amorphous Si₃N₄ surface terminated with 4.3 NH₂ and 4.3 NH per nm², etch step (*N)SiF3 + HF(g) + HF(g) → *NH + HF(g) + SiF4(g) (HF breaking the last Si-N back bond, with a second HF as the proton's relay; once the site has reacted with 2 HF), reacting Si initially has nearest neighbors F at 1.57, 1.58 and 1.59 Å and N at 1.68 Å and loses its bond to the one at 1.68 Å, 1.16 nm² cell by rev-vdW-DF2//r2SCAN+rVV10 (remark: not checked against measurements; a proton is already shared or passed in the adsorbed state; one patch of a glass that a learned potential made; one site of one small amorphous model; the reference surface relaxed to a lower form; the surface is metastable, as it has a lower form) → total binding energy of the two coadsorbed reactants relative to the free molecules and surface (negative if bound) -1.73 eV
α-cristobalite SiO₂(101) with a surface NH₂ density of 4.9 nm⁻², etch step (*O)3Si(NH2) + HF(g) + HF(g) → (*O)2SiF(NH2) + *OH + HF(g) (HF breaking the Si-O back bond, with a second HF as the proton's relay), simulation box with 1.63 nm² in-plane area by HSE06-D3(BJ)//r2SCAN+rVV10 with a ωB97M-V cluster correction (remark: not checked against measurements; the surface is metastable, as it has a lower form) → total binding energy of the two coadsorbed reactants relative to the free molecules and surface (negative if bound) -1.33 eV, overall reaction energy (isolated reactants to isolated products) 0.43 eV, energy of reaction from infinitely separated reactants to surface-bound products prior to desorption -0.15 eV
a-HfO₂ with 6.7 OH/nm², etch step *Hf + *OH + HF(g) + HF(g) → *Hf-F + HF(g) + H2O(g) (HF turning OH into H2O, with a second HF as the proton's relay), periodic surface cell, 1.19 nm² in area by rev-vdW-DF2//r2SCAN+rVV10 (remark: not checked against measurements; one patch of a glass that a learned potential made) → total binding energy of the two co-adsorbed molecules before reaction (negative if bound) -1.41 eV, overall reaction energy, separated reactants to separated products 0.39 eV, reaction energy from the separated reactants to the separated products, at the best site found -0.72 eV, energy change from the separated reactants to the products as adsorbed, desorption not included -1.41 eV
amorphous Al₂O₃ with a surface F coverage of 7.2 nm⁻², etch step *AlF2 + *O + HF(g) + H2O(g) → *AlF2-F + *O-H + H2O(g), where F is shared with Al (HF splitting its H-F bond over AlF2 and O, with H2O as the proton's relay), one Al at the site, starting with bonds of 1.65 and 1.72 Å to F and of 1.79 and 1.82 Å to O, simulation cell of 1.11 nm² by r2SCAN+rVV10 (remark: not checked against measurements; one patch of a glass that a learned potential made; one site of one small amorphous model; the surface is metastable, as it has a lower form) → total binding energy of the two coadsorbed reactants relative to the free molecules and surface (negative if bound) -2.28 eV
dimer-reconstructed (100) face of Si₀.₅Ge₀.₅ with OH bound to each dimer's silicon atom and H to its germanium partner, alternating sides along the row, etch step (*Ge)(*GeH)(*Si)Si(OH) + HF(g) + H2O(g) → (*GeH)(*Si)SiF(OH) + *GeH + H2O(g) (HF breaking the Si-Ge back bond, with H2O as the proton's relay), Si site with initial bond lengths Si–O 1.66 Å, Si–Si 2.36 Å, Si–Ge 2.39 and 2.47 Å, cleavage of the 2.39 Å bond, 1.22 nm² surface cell by RPBE//r2SCAN+rVV10 (remark: not checked against measurements; one random arrangement of the alloy) → total binding energy of the two coadsorbed reactants relative to the free molecules and surface (negative if bound) -0.59 eV
chlorinated rutile TiO₂(110) (2.6 terminal Cl/nm², 2.6 bridging Cl/nm²), etch step *TiCl2 + *O + HF(g) + H2O(g) → *TiCl2-F + *O-H + H2O(g), where F is shared with Ti (HF splitting its H-F bond over TiCl2 and O, with H2O as the proton's relay), initial bond lengths of one Ti at the site: Ti–O 1.83, 1.84, 1.96, 2.01 Å and Ti–Cl 2.47, 2.50 Å, 1.15 nm² cell by r2SCAN+rVV10 (remark: not checked against measurements; includes the strain of a crowded layer; sensitive to the slab's thickness) → total binding energy of the two co-adsorbed molecules before reaction (negative if bound) -2.33 eV
fluorinated monoclinic ZrO2(001), with 7.5 bridging F per nm², etch step *ZrF2 + *O + HF(g) + H2O(g) → *ZrF2-F + *O-H + H2O(g) (HF splitting its H-F bond over ZrF2 and O, with H2O as the proton's relay), simulation box with 1.07 nm² in-plane area by rev-vdW-DF2//r2SCAN+rVV10 (remark: not checked against measurements) → total binding energy of the two coadsorbed reactants relative to the free molecules and surface (negative if bound) -1.78 eV, overall reaction energy (isolated reactants to isolated products) -1.33 eV, energy of reaction from infinitely separated reactants to surface-bound products prior to desorption -1.96 eV, energy required to desorb the volatile reaction product 0.62 eV
H/Si(110) at a coverage of one H on every top-layer Si atom, etch step (*Si)Si(OH)3 + H2O(g) + H2O(g) → *SiH + H2O(g) + Si(OH)4(g) (H2O breaking the last Si-Si back bond, with a second H2O as the proton's relay; once the site has reacted with 2 H2O), simulation box with 1.25 nm² in-plane area by HSE06-D3(BJ)//r2SCAN+rVV10 with a ωB97M-V cluster correction (remark: not checked against measurements) → total binding energy of the two coadsorbed reactants relative to the free molecules and surface (negative if bound) -0.95 eV
H-Ge(100) surface (2×1, 1 H on each dimer atom), etch step (*Ge)2(*GeH)GeH + HF(g) + H2O(g) → (*Ge)2GeHF + *GeH2 + H2O(g) (HF breaking the Ge-Ge dimer bond, with H2O as the proton's relay), simulation box with 1.28 nm² in-plane area by rev-vdW-DF2//r2SCAN+rVV10 (remark: not checked against measurements) → total binding energy of the two coadsorbed reactants relative to the free molecules and surface (negative if bound) -0.74 eV